Computed values

formula, symmetry, case, theory, remark, "b(⁹¹Zr) (axial hf coupling, A∥ = a + 2b) [MHz]"
monoclinic zirconium oxide, "P21/c, No. 14", "C–Y defect pair (C(O)–Y(Zr)), charge 0, spin 1/2, on the O site with 3 Zr at a mean 2.09 Å, about C1 symmetry, nucleus: Zr with 7 O at 2.04 to 2.28 Å, 3.17 Å from the atom with the most spin", PBEsol on HSE06 geometries, the isotropic part lacks core polarization, -2.35